Calculated properties

When the junction between InP and MgSe on a (110) InP substrate is calculated with HSE06 with spin–orbit coupling (remark: this method failed a lab check: barrier for electrons), the band offset CBM(MgSe) − CBM(InP) is 0.751 eV.

We ran DFT (r2SCAN) on amorphous Nd2O3/4H-SiC (remark: a learned potential made the glass) and found that its gate dielectric density is 6.466 g cm⁻³ and its high-frequency dielectric constant of the insulator is 4.085.

When the orthorhombic ScAlN2(100) [wurtzite (11-20)]/trigonal CaMg2Bi2(10-11) heterointerface is calculated with r2SCAN+rVV10 with HSE06 band edges, the band offset VBM(ScAlN2) − VBM(CaMg2Bi2) is -1.60 eV and the band offset CBM(ScAlN2) − CBM(CaMg2Bi2) is 2.04 eV.

We ran dielectric-dependent PBE0 on amorphous Si0.8Ga0.2O1.9/GaAs (remark: a learned potential made the glass; this method failed its lab check) and found that its calculated insulator bandgap Eg is 8.220 eV.

When Pd in place of Co at the interface of CoSi2(111) on Si(111), type B (1.95×10¹⁴ per cm²) is calculated with DFT (r2SCAN) (remark: the contact is strongly strained; an idealized interface; this method failed its lab check), the energy of segregation to the interface from within CoSi2 is 0.56 eV.

We ran r2SCAN with hybrid band edges on amorphous Ge0.8Ta0.2O2.1/4H-SiC (remark: a learned potential made the glass; this method failed a lab check: barrier for electrons) and found that its conduction band offset (barrier for electrons) is 0.464 eV.

We ran r2SCAN+rVV10 on a film of Li(110) on Ta2C(01−12) and found that its work of separation (WoS) is 2.20 J m-2, its min(W_sep, 2γ_metal) is 1.10 J m-2, its contact angle θ is 0 degrees and its interfacial separation is 1.75 Å.

We ran r2SCAN+rVV10 on orthorhombic Al2TiO5(010) on rhombohedral InSe(0001) and found that its work of interfacial separation is 0.28 J m-2, its d_min (film–substrate) is 3.12 Å and its interface dipole barrier is 0.04 eV.

We ran r2SCAN+rVV10 on Fm-3m ThN(100) on R-3 ZnTiO3(0001) and found that its d_min (film–substrate) is 2.06 Å and its interface dipole barrier is -0.80 eV.

When monolayer MoSi2N4/Ti3C2Cl2 is calculated with r2SCAN+rVV10, the work of adhesion W_adh for rigid separation is 0.292 J m-2, the interfacial spacing is 3.261 Å, the contact work function is 4.744 eV and the sheet-induced vacuum level shift is -0.014 eV.

When a TiPdGe/AlGaN2(0001) Schottky contact is calculated with DFT (r2SCAN), the γ_int is -0.51 J m-2.

We ran DFT (r2SCAN) on a C49-TiSi2/H-terminated diamond(111) Schottky contact and found that its γ_int is 0.58 J m-2.

We ran r2SCAN+rVV10 on Fm-3m VH2(111) on Fm-3m BaF2(111) and found that its d_min (film–substrate) is 2.19 Å and its interface dipole barrier is 1.52 eV.

When P63/mmc Zr(0001) on Fm-3m K2O(111) is calculated with r2SCAN+rVV10 (remark: this method failed a lab check: work of separation), the work of interfacial separation is 0.38 J m-2.

We ran DFT (r2SCAN) on amorphous Ge0.6B0.4O1.8/GaN (remark: a learned potential made the glass) and found that its gate dielectric density is 2.904 g cm⁻³ and its high-frequency dielectric constant of the insulator is 2.317.

We ran DFT (r2SCAN) on Ni2In on diamond(111) and found that its γ_int is 3.31 J m-2.

We ran a dielectric-dependent hybrid with spin–orbit coupling on the junction between Na0.5Ag0.5Ta0.5Nb0.5O3 and PbHf0.25Ti0.75O3 on a (001) PbHf0.25Ti0.75O3 substrate (remark: this method failed a lab check: barrier for electrons) and found that its band offset CBM(PbHf0.25Ti0.75O3) − CBM(Na0.5Ag0.5Ta0.5Nb0.5O3) is -0.036 eV.

When trigonal Co2AlSi2(11-20) on tetragonal MgF2(110) is calculated with r2SCAN+rVV10, the d_min (film–substrate) is 1.86 Å and the interface dipole barrier is 0.71 eV.

When H as an interstitial at the interface of NiGe(010) on Ge(001) (1.55×10¹⁴ per cm²) is calculated with hybrid DFT (HSE06) (remark: another sort of site lies lower; an idealized interface; the same calculation in r2SCAN failed its lab check), the energy of an interstitial in Ge away from the interface, relative to the main interface site is 1.39 eV, the E(Ge site, 1st atomic layer of NiGe) − E(main interface site) is -0.29 eV, the energy of an interstitial at the interface relative to the main interface site is 0.00 eV and the energy change on moving from the main interface site to an interstitial site in the interior of NiGe is 0.46 eV.

We ran dielectric-dependent PBE0 on amorphous Ho0.7Al0.3O1.5/GaN (remark: a learned potential made the glass; 4f levels left out) and found that its calculated insulator bandgap Eg is 6.066 eV.

We ran DFT (r2SCAN) on the crystalline IrW/amorphous ZrO2 interface, interfacial oxygen 2 nm⁻² (remark: a learned potential made the glass) and found that its electrode work function (WF) after interface cleavage is 5.481 eV and its work of adhesion Wad for rigid separation is 3.136 J m-2.

We ran r2SCAN+rVV10 on rhombohedral LaAlO3(01-12) on tetragonal TiAl(001), which rearranged (remark: carriers leaked into the film; this method missed its lab check) and found that its optical dielectric constant of the film along the surface normal is 4.44.

We ran HSE06 with spin–orbit coupling on the junction between InAlP (18.75% In) and GaAsSb (37.5% Sb) on a (001) GaAs substrate and found that its band offset CBM(GaAs0.625Sb0.375) − CBM(In0.1875Al0.8125P) is 0.256 eV, its band offset VBM(In0.1875Al0.8125P) − VBM(GaAs0.625Sb0.375) is -1.436 eV, its calculated energy gap of In0.1875Al0.8125P is 2.039 eV and its calculated energy gap of GaAs0.625Sb0.375 is 0.859 eV.

We ran r2SCAN+rVV10 on cubic Rb2S(111) on trigonal Pr2O2Se(0001) and found that its work of interfacial separation is 0.26 J m-2, its d_min (film–substrate) is 2.90 Å and its interface dipole barrier is -1.33 eV.

When a Ta2B/Ge(111) Schottky contact is calculated with r2SCAN with HSE06 band edges (remark: this method failed its lab check), the electron barrier height is 0.51 eV and the hole barrier height is 0.15 eV.

When an Y3Si5/Si(001) Schottky contact, with Ge segregation is calculated with r2SCAN with HSE06 band edges (remark: this method failed its lab check), the electron barrier height is 0.31 eV and the hole barrier height is 0.81 eV.

When a Ga/F-terminated diamond(110) Schottky contact is calculated with r2SCAN with HSE06 band edges (remark: this method failed its lab check), the electron barrier height is 0.75 eV and the hole barrier height is 4.54 eV.

When tetragonal ZrSiS(001) on D03 Fe3Al(100) is calculated with r2SCAN+rVV10, the work of interfacial separation is 1.89 J m-2, the d_min (film–substrate) is 2.24 Å and the work function of ZrSiS minus that of Fe3Al is 0.84 eV.

When a Mo3Ge/Cd2SeTe(110) Schottky contact is calculated with r2SCAN with HSE06 band edges (remark: this method failed its lab check), the electron barrier height is -0.12 eV and the hole barrier height is 1.21 eV.

We ran DFT (r2SCAN) on the largely disordered Y3Ru/amorphous HfO2 interface, interfacial oxygen 7 nm⁻² (remark: a learned potential made the glass) and found that its electrode work function (WF) after interface cleavage is 3.324 eV.

We ran r2SCAN+rVV10 on orthorhombic MoO3(100) on tetragonal Pr2O2Te(102) and found that its work of interfacial separation is 0.69 J m-2, its d_min (film–substrate) is 2.44 Å and its interface dipole barrier is 2.66 eV.

When rhombohedral ZrCl2(0001) on cubic GaAs(100) is calculated with r2SCAN+rVV10, the work of interfacial separation is 0.25 J m-2, the d_min (film–substrate) is 3.27 Å and the interface dipole barrier is -0.23 eV.